Q: What does r2SCAN+rVV10 with HSE06 band edges give for PtTeSe/Mo0.25W0.75Se2 bilayer (remark: this method failed a lab check: barrier for holes)?
A: The valence-band offset (Mo0.25W0.75Se2 minus PtTeSe) is 0.259 eV.

Q: What does r2SCAN+rVV10 with HSE06 band edges give for P63/mmc CuAlO2(10-10) on I4/mmm Sr2TiO4(001)?
A: The valence-band offset (CuAlO2 minus Sr2TiO4) is -0.789 eV and the conduction-band offset (CuAlO2 minus Sr2TiO4) is -0.820 eV.